BaSrCa<sub>2</sub>Pt in P4/mmm by r2SCAN -> permittivity at 633 nm (ε1) -6.2, permittivity at 633 nm (ε2) 7.1
Pd₂US₄ in I4₁/a, No. 88 by r2SCAN -> field gradient Vzz (S) -7.56 ×10²¹ V/m², field gradient's asymmetry (S) 0.81, quadrupole coupling size (S) 12.7 MHz, highest NQR line (S) 7.00 MHz
CeHo<sub>3</sub>S<sub>6</sub> in P2<sub>1</sub>/m by HSE06 (remark: 4f levels left out) -> calculated least direct gap 1.77 eV
Cs<sub>2</sub>HgBr<sub>3</sub>Cl in Immm by r2SCAN+SOC -> valence spin splitting 0.00 meV, valence spin splitting coefficient α 0.00 eV Å, conduction spin splitting 0.00 meV, conduction spin splitting coefficient α 0.00 eV Å
L21 Au<sub>2</sub>HfIn by r2SCAN -> energy of formation -0.44 eV/atom
SnClF<sub>3</sub> in R-3 by r2SCAN+rVV10 -> effective density of valence states at 300 K 2.2e+21 per cm³, distance to the next valence band 0.10 eV
Pt<sub>5</sub>GaSn in P4/mmm by r2SCAN -> electrons per atom (filled shells, Sn 5s) 1.4, band centre from the Fermi level (filled shells, Sn 5s) -8.08 eV, electrons per atom (filled shells, Sn 5p) 2.7, band centre from the Fermi level (filled shells, Sn 5p) -3.70 eV
Ba<sub>2</sub>Pt<sub>2</sub>In<sub>3</sub>Sn in Cm by r2SCAN -> electrons per atom (filled shells, Ba 5p) 6.0, band centre from the Fermi level (filled shells, Ba 5p) -13.90 eV, electrons per atom (filled shells, Pt 5d) 9.1, band centre from the Fermi level (filled shells, Pt 5d) -3.20 eV, electrons per atom (filled shells, In 5s) 1.3, band centre from the Fermi level (filled shells, In 5s) -5.40 eV
Ac<sub>3</sub>O<sub>4</sub>At in P4/mmm by r2SCAN -> nearest neighbours (Ac–O) 2.39 Å, nearest neighbours (Ac–At) 3.96 Å
Mg<sub>5</sub>Ag<sub>5</sub>Ga<sub>2</sub> in C2/m by r2SCAN -> plasma frequency 6.06 eV, rms Fermi velocity 9.85 ×10⁵ m/s, resistivity times mean free path 14.1 ×10⁻¹⁶ Ω m², lowest plasma frequency 5.48 eV, highest plasma frequency 6.41 eV, resistivity times mean free path along best axis 13.0 ×10⁻¹⁶ Ω m²
Zr<sub>4</sub>Co<sub>7</sub>Ga<sub>6</sub> in Im-3m by r2SCAN -> energy of formation -0.39 eV/atom
RbCdP in P6<sub>3</sub>/mmc by r2SCAN+rVV10 -> volume 29.4 Å³/atom